formula; system; method; remark; Arrhenius activation energy of the reaction from the adsorbed state (250 °C) [eV]; log10 of the rate constant of the reaction from the adsorbed state in s⁻¹ (250 °C); log10 of the reverse rate constant in s⁻¹ (250 °C); log10 of the reaction probability per collision (250 °C)
a-SiO₂ (4.1 OH/nm²); "reaction O-H* + Hf(NMe2)4 → O-Hf(NMe2)3* + HNMe2 (Hf(NMe2)4 = tetrakis(dimethylamido)hafnium) at a full inhibitor layer of bis(dimethylamino)dimethylsilane (bound by SiMe2(NMe2)2 + H* → SiC4H12N* + C2H7N; 2.1 per nm²), less one molecule per cell,, A = 1.45 nm², P = 10 Pa"; transition-state theory on HSE06-D3(BJ)//r2SCAN+rVV10; "not checked against measurements; from a constrained structure, not a true saddle; one patch of a glass that a learned potential made; the reference layer relaxed to a lower form; the slab has a lower form; with estimated vibrations"; 0.24; 7.6; 0.8; -3.8